First-principles data

Task: estimate the PBEsol result for the band of the bend of OH bonded to Al and Si (one mode per cell) at the reacting site after the step O-SiMe3* + AlMe2(OiPr) → O-AlMe(OiPr)* + SiMe4 (earlier: SiMe3(NMe2) binds at O-H and loses NMe2 as HNMe2) on α-cristobalite SiO2(101) slab bearing 4.9 single silanols (≡Si-OH) per square nanometer of surface (in-plane cell area of 1.6 nm²) (remark: such values missed their lab check in r2SCAN+rVV10; the product may have lower forms).
Answer: ν̃_harm 1106 cm⁻¹